Computed values

Q: What does ωB97M-V/SMD//B3LYP-D4 give for the Ti-O hydrolysis step in acidic wet etching of TiO2 (modeled by the TiF3-OTi(OH)3 cluster) with aqueous H3O⁺ (extra explicit H2O: 3, etchant: 1 mol/L, reaction type: hydrolysis) (remark: this method missed its lab check; includes the metal's uptake of water; the metal may hold too few waters; forms with a further bridge, which can be much lower, were left out)?
A: The ΔEel(separated reactants → reactant complex) is -136.4 kJ/mol, the relative electronic energy of the Ti–O cleavage transition state (separated reactants as zero) is -75.3 kJ/mol and the electronic energy of the product complex relative to the isolated reactants is -86.1 kJ/mol.

Q: What does r2SCAN on HSE06 geometries give for an Al-for-Si substitution neighboring a N-for-O substitution in zircon-type ZrSiO4 (charge +3, spin 1/2, about C1 symmetry, nucleus: N with 1 O at 1.16 Å, part of the defect and with the most spin)?
A: The ¹⁴N nuclear quadrupole coupling constant is 6.87 MHz and the atomic spin population (Voronoi partitioning) is 0.693 electrons.

Task: estimate the RPBE//rev-vdW-DF2 result for CHCC_ad on the CoAl(110) facet terminated by both Al and Co and already bearing O adatoms at an areal density of 6.6 nm⁻² (simulation cell of 0.91 nm² in the surface plane) (remark: the same calculation in rev-vdW-DF2 missed its lab check on clean surfaces).
Answer: formation energy w.r.t. CH4(g) + H2(g) 5.16 eV and ΔE_ads relative to the clean surface (positive = weaker adsorption) -0.26 eV

Task: estimate the result of a collision-limit estimate on r2SCAN-D4//PBE0-D3(BJ) for the gas-phase reaction Fe(CO)4(PF3) → Fe(CO)4 + PF3 (remark: not checked against measurements; a ground state's spin is unsure).
Answer: log₁₀ of the upper-bound high-pressure-limit rate coefficient in s⁻¹ at 200 °C 1.3

Q: What does r2SCAN+rVV10 give for the reaction O-H* + Si2Cl6 → O-Si(SiCl3)Cl2* + HCl (first ligand exchange; SiCl3 = trichlorosilyl) on hydroxylated monoclinic-phase HfO2(-111) at 2.3 terminal OH, 2.3 bridging OH and 2.3 H2O per nm² (periodic cell with a 1.31 nm² cross section) (remark: this method missed its lab check on barriers; other bonds change too; the saddle covers only part of the step)?
A: The activation energy from an intermediate is 0.32 eV, the TS energy relative to isolated reactants is -0.47 eV, the barrier for the reverse step from an intermediate is 1.13 eV and the overall barrier for reaction and desorption, taken as the largest uphill energy difference from any earlier to any later state is 0.85 eV.

Q: What does r2SCAN ΔSCF give for an O atom (neighbours Ga at 1.83 Å (which has 4 O), Zn at 1.94 Å (4 O), Zn at 2.01 Å (5 O); 1.5 Å from the defect) at an O vacancy (charge +2; the missing O was bonded to 4 Zn; nearest metals Zn at 1.8 Å, Zn at 2.1 Å, Zn at 2.4 Å, Zn at 2.5 Å and Ga at 3.0 Å) in amorphous GaZnO_x (Ga/Zn = 1/1) (remark: not checked against measurements; a learned potential made the glass; without the cell's charged background, about 0.2 eV higher per unit of positive charge)?
A: The O 1s BE shift vs. mean O BE of the defect-free film is -0.15 eV.

Task: estimate the r2SCAN on HSE06 geometries result for Ta on Hf's site next to a vacancy of O in HfZrO4 (Pc) (polar orthorhombic phase, Hf and Zr in alternate (001) planes, charge 0, spin 1/2, on the O site with 2 Hf and 2 Zr at a mean 2.19 Å, about C1 symmetry, nucleus: O with 1 Hf at 2.14 Å, 2 Zr at 2.15 to 2.21 Å and 1 Ta at 2.18 Å, 2.18 Å from the atom with the most spin).
Answer: oxygen-17 quadrupole coupling constant (QCC) -2.25 MHz and atomic spin population (Voronoi partitioning) 0.039 electrons

Q: What does r2SCAN meta-GGA give for an O vacancy near the interface of amorphous Y2O3 on amorphous SiO2 (0.7 Å into the amorphous Y2O3 from interface 1, total charge 0, reaction: the O vacancy + H2 → 2 H on its cations) (remark: one path at one site in one model; the H2 is bound to the site; the start is hardly a minimum; only H's modes are counted; not checked against measurements)?
A: The ZPE correction to the forward barrier (H) is -0.050 eV, the zero-point energy of the transition state minus that of the reactant state, with deuterium is -0.035 eV, the zero-point shift of the backward barrier, protium is -0.037 eV, the zero-point contribution to the barrier of the back reaction with deuterium is -0.026 eV, the reaction ZPE change, products minus reactants, with ¹H is -0.012 eV and the ΔZPE of reaction for D is -0.009 eV.

Q: What does RPBE//rev-vdW-DF2 give for the reaction Ti(N(CH3)2)2Cl2* → Ti(CH3NCH2)(N(CH3)2)Cl2* + H* on Al-terminated γ-TiAl(110) precovered with 3.7 N(CH3)2 per nm² (simulation cell of 1.37 nm² in the surface plane) (remark: may include the slab's own magnetism; the program warned about an electronic state; no saddle was found on the path; the reactant is unbound in this method, so this means little)?
A: The energy barrier of the proposed pathway from the adsorbed reactant is 1.63 eV.

Task: estimate the HSE06-D3(BJ)//r2SCAN+rVV10 result for the etch step *AsH2 + *AsH → *As + AsH3(g) (AsH3 forming from AsH2 and a neighbouring AsH; once the site has reacted with 3 HCl) on bare In0.5Ga0.5As(110) (1.46 nm² cell) (remark: its k-points omit Γ, so the gap may be too wide; the alloy is an ordered stand-in; the initial surface may have a lower form).
Answer: calculated Eg of the thin slab before reaction, surface states included 1.72 eV, slab valence band maximum (VBM) including surface states, relative to vacuum, before reaction -6.05 eV and lowest unoccupied level of the slab relative to the vacuum level before reaction -4.33 eV

Q: What does CCSD(T)//ωB97X-D3(BJ) give for gaseous InBr3(SMe2) (name: tribromo(dimethyl sulfide)indium) (remark: not checked against measurements)?
A: The IP_vert is 10.12 eV, the vertical electron affinity is 0.38 eV, the EA_ad is 1.61 eV and the anion VDE is 2.65 eV.

Q: What does RPBE on rescaled r2SCAN geometries give for the As-C pair (As on Si's site and C off-centre on a vacant Ni site) in nickel monosilicide (No. 62) (MnP prototype, 96-site cell, d_pair = 3.09 Å, d_sites = 2.39 Å, no host atom neighboring both defects, C adjacent to 4 Si + 1 Ni) (remark: not checked against measurements; may include binding to the vacancy beside C; the interaction reaches far, so further shells and periodic images may matter)?
A: The pair binding energy (positive when binding is favorable) is 0.237 eV.

Task: estimate the HSE06 hybrid DFT result for Zr on Si's site next to interstitial F in alpha-quartz SiO2 (P3221) (charge 0, spin 1/2, about C1 symmetry, nucleus: Zr with 4 O at 1.91 to 2.16 Å and 1 F at 2.07 Å, part of the defect, 2.16 Å from the atom with the most spin) (remark: the isotropic part is numerically unsure by about 3 MHz; the isotropic part lacks core polarization).
Answer: ⁹¹Zr principal hyperfine coupling constant of smallest magnitude 12.9 MHz, intermediate-magnitude principal value of the ⁹¹Zr hyperfine tensor 16.0 MHz and largest-magnitude principal value of the ⁹¹Zr hyperfine tensor 16.8 MHz

Task: estimate the r2SCAN+rVV10 result for the reaction SiH2Br2(g) → SiH2Br* + Br* (dissociative adsorption; SiH2Br goes to the Si rest atom and Br to the Si adatom) at an adatom and the nearest rest atom (bare Si and bare Si) on unpassivated Si(111)-2×2 surface with silicon adatoms (1.54 nm² slab cell).
Answer: transition-state interatomic distance of the Si–Si bond made in the reaction 2.47 Å, d(Br–Si) at the TS (bond formed) 2.82 Å, TS bond length of the Si–Br bond that is cleaved 2.49 Å and νi(TS), lower bound 111 cm⁻¹

Q: What does r2SCAN ΔSCF give for an In atom (neighbours O at 2.07, 2.13, 2.18, 2.21, 2.26 and 2.31 Å; nearest metal In at 2.96 Å; 2.97 Å from the defect) at interstitial H (charge +1; as a hydroxyl; nearest metals In at 2.6 Å, In at 2.7 Å, In at 2.7 Å, Ga at 2.8 Å and In at 3.0 Å) in amorphous In-Ga-Zn-O (In:Ga:Zn = 3:2:1) (remark: not checked against measurements; a learned potential made the glass; without the cell's charged background, about 0.2 eV higher per unit of positive charge)?
A: The In 3d BE shift vs. mean In BE of the defect-free film is 0.05 eV.

Task: estimate the BEEF-vdW on rev-vdW-DF2 geometries result for an ordered monolayer of the amine C12H27N (R-NH2 → RNH2*, R = dodecyl) on bare Au(111) substrate (grafting density 5.49 molecules/nm², 2 per simulation cell) (remark: not checked against measurements; without the herringbone reconstruction; not every molecule is bonded to the surface).
Answer: SAM formation energy per molecule vs the unfunctionalized surface and gas-phase precursor (negative if exothermic) -1.03 eV

Task: estimate the rev-vdW-DF2 result for the band of the O-H stretch of OH bonded to three Mg (9 modes per cell) at the reacting site before the step O-H* + Hf(NMe2)4 → O-Hf(NMe2)3* + HNMe2 on hydroxylated MgO(111) at a bridging-OH coverage of 13.1 per nm² (lateral cell size 0.9 nm²).
Answer: avg. bond length (stretching bonds) 0.964 Å

Q: What does RPBE on r2SCAN geometries give for vacancy-mediated Rh diffusion in Ni2Al3 (No. 164) (substitutional on the Al site, paired with V_Al) (remark: the same calculation in r2SCAN missed its lab check)?
A: The Ea for diffusion at constant cv is 0.93 eV.

Q: What does DD-r2SCAN give for a Na-for-Ga substitution in β-gallium oxide (No. 12) (on Ga bonded to 6 O at 2.00 Å on average, magnetization 0 μB per cell at charge 0 and 1 μB per cell at charge -1) (remark: a lower electronic state was found; one vibration describes it poorly; such values missed their lab check)?
A: The S (q = 0, from the q = -1 geometry) is 29, the effective phonon energy ħΩ in charge state 0, along the 0/-1 configuration coordinate is 93 meV and the effective phonon energy ħΩ in charge state -1, along the 0/-1 configuration coordinate is 38 meV.

Task: estimate the harmonic transition-state theory on r2SCAN+rVV10//rev-vdW-DF2 result for the surface reaction Ti(CH3)Cl3* + AlH3* ⟶ Ti(CH3)Cl2* + AlH3Cl* on the Al-terminated Al3Ti(110) slab (remark: the same calculation in rev-vdW-DF2 missed its lab check on barriers; may include the slab's own magnetism).
Answer: log10 of the reverse rate constant in s⁻¹ at 300 °C, per site at unit coverages 6.6

Q: What does rev-vdW-DF2 give for Pt(111) with subsurface interstitial O (7 O adatoms per cell (14.8 nm⁻²), the most weakly bound one moved to its preferred subsurface site no deeper than 2.15 Å while the rest remain adsorbed) (remark: a host atom moved far off its site; metastable, as a structure with a displaced host atom lies lower)?
A: The max. host atom displacement (combined effect of all O in the cell) is 1.40 Å and the total strain energy of the substrate in the simulation cell, arising from all its O atoms is 3.10 eV.

Task: estimate the r2SCAN meta-GGA result for an O atom (bonded to 4 Zn; 2.81 Å from the defect) at an O vacancy with one H 2.5 Å away (charge -1; as H on metal; the missing O was bonded to 1 In and 3 Zn; the metals nearest to the vacant site are Zn at 1.5 Å, Zn at 1.7 Å, In at 2.1 Å, Zn at 2.1 Å and Zn at 3.1 Å) in amorphous InZnO_x (In/Zn = 1/3) (remark: not checked against measurements; a learned potential made the glass; it may ionize in a larger cell; metals trap two of the electrons, and in HSE06 such forms are almost never as stable as charge +1; without the cell's charged background, about 0.2 eV higher per unit of positive charge; with the core hole its sign may differ).
Answer: initial-state chemical shift of the O 1s binding energy from its mean in the defect-free film -0.08 eV and initial-state oxygen 1s core-electron binding energy minus that of the same atom without the defect 0.01 eV

Task: estimate the RPBE on r2SCAN geometries result for a Cd-for-Al substitution in nickel monoaluminide (No. 221) (remark: not checked against measurements).
Answer: heat of solution of cadmium (references: bulk Cd and bulk Al) 1.77 eV

Task: estimate the GGA-PBEsol result for diffusion of the Co vacancy along the coincidence interface of B20 CoSi(001) with Ti(0001) (6:15 interface supercell, azimuthal rotation 0°, misfit strain of 3.4% and -0.5% taken up by Ti) (remark: the same calculation in r2SCAN missed its lab check; an idealized interface; metastable, as the host can rebuild around the defect; not relaxed in its magnetic state; the interface was relaxed in a higher electronic state).
Answer: migration energy barrier in the [100] direction 2.61 eV and migration energy barrier in the [010] direction 2.92 eV

Q: What does PBEsol on r2SCAN geometries give for an interstitial Mo atom in tantalum nitride (No. 189) (remark: not checked against measurements; may not be converged with the cell's size)?
A: The solution energy of Mo relative to bulk Mo is 9.39 eV.

Task: estimate the binary-encounter-Bethe (BEB) theory on G0W0 levels//ωB97X-D3(BJ) result for gaseous Ta(O)H (name: hydridooxotantalum) (remark: not checked against measurements; a ground state's spin is unsure).
Answer: total ionisation cross section σ_ion for 50 eV electrons 7.66 Å², total ionisation cross section σ_ion for 70 eV electrons 7.88 Å², total ionisation cross section σ_ion for 100 eV electrons 7.57 Å², total ionisation cross section σ_ion for 200 eV electrons 5.99 Å², total ionisation cross section σ_ion for 500 eV electrons 3.54 Å² and total ionisation cross section σ_ion for 1000 eV electrons 2.15 Å²

Task: estimate the HSE06 hybrid DFT result for a Ga-for-Al substitution neighboring a Zn-for-Al substitution in wurtzite aluminum nitride (No. 186) (charge 0, spin 1/2, about Cs symmetry, nucleus: Al with 4 N at 1.89 to 1.90 Å, 2.89 Å from the atom with the most spin).
Answer: ²⁷Al quadrupolar coupling constant 1.42 MHz, asymmetry parameter η 0.18, atomic spin population (Voronoi partitioning) -0.003 electrons, s-projected spin magnetization within the atom's PAW sphere 0.001 electrons, p-orbital spin population in the atom's PAW sphere -0.001 electrons and d-orbital spin population in the atom's PAW sphere -0.001 electrons

Q: What does optB88-vdW//rev-vdW-DF2 give for O3 on Ir(211) in the presence of preadsorbed EtCp (1.6 ligands/nm²) (simulation cell of 1.82 nm² in the surface plane) (remark: the same calculation in rev-vdW-DF2 missed its lab check on clean surfaces; includes a transfer of charge that depends on the cell, and is probably overstated; an adsorbed state may be short-lived; only a state on top of the layer, and a chemisorbed one may have been missed; it may split as it lands)?
A: The adsorbate binding energy (negative = attractive) is -1.02 eV.

Q: What does a collision-limit estimate on ωB97M(2)//PBE0-D3(BJ) give for the gas-phase reaction Ni(C5Me5)2 → Ni(C5Me5) + C5Me5 (remark: not checked against measurements; a ground state's spin is unsure)?
A: The log₁₀ of the upper-bound high-pressure-limit rate coefficient in s⁻¹ at 200 °C is -21.4, the log₁₀ of the upper-bound high-pressure-limit rate coefficient in s⁻¹ at 300 °C is -14.0 and the log₁₀ of the upper-bound high-pressure-limit rate coefficient in s⁻¹ at 400 °C is -8.8.

Task: estimate the transition-state theory on r2SCAN+rVV10 result for the etch step (*Ge)(*GeH)GeF2 + HCl(g) → (*GeH)GeClF2 + *GeH (HCl breaking the Ge-Ge back bond; once the site has reacted with 1 HF) on Ge(110) with a monolayer of H (one on each outermost Ge atom) (periodic slab with a lateral area of 1.36 nm²) (remark: this method missed its lab check on barriers).
Answer: log base 10 of the number of barrier crossings per second per open site from the gas at 25 °C and 1 Torr -22.4, log base 10 of the number of barrier crossings per second per open site from the gas at 250 °C and 1 Torr -11.5, log base 10 of the number of barrier crossings per second per open site from the gas at 600 °C and 1 Torr -5.6, log10(k/s⁻¹) for barrier crossing from the adsorbed state at 25 °C -17.3, log10(k/s⁻¹) for barrier crossing from the adsorbed state at 250 °C -4.6 and log10(k/s⁻¹) for barrier crossing from the adsorbed state at 600 °C 2.1

Q: What does rev-vdW-DF2 give for a bilayer of WSiGeN4 (N-Si-N-W-N-Ge-N from the bottom) on WSiGeN4 (N-Ge-N-W-N-Si-N from the bottom) sliding from AbBcBbA BcCaCcB to AbBcBbA CaAbAaC stacking (sites lettered from the bottom, anions in capitals) (remark: not checked against measurements)?
A: The fixed lattice constant (a = a_monolayer) is 2.959 Å, the change in the potential step ΔV = V(vacuum above) − V(vacuum below) is -337.4 mV, the 2D switchable OOP polarization (half the absolute change in dipole moment per area) is 1.494 pC/m, the ideal interlayer shear strength is 516 MPa, the C11 component of the monolayer's 2D stiffness tensor is 506.7 N/m and the C12 component of the monolayer's 2D stiffness tensor is 146.4 N/m.

Q: What does RPBE ΔSCF on r2SCAN+rVV10 geometries give for an F atom (bonded to 2 Cu of the surface; one of 2 alike) of reacted F2 (split into 2 × F (on Cu)) on bare Cu(100) (coverage 0.99 per nm²) (remark: not checked against measurements; other products may be lower)?
A: The F 1s XPS BE shift (ref. F bonded to F in F2 gas, adsorbate-free surface WF added) is -9.47 eV.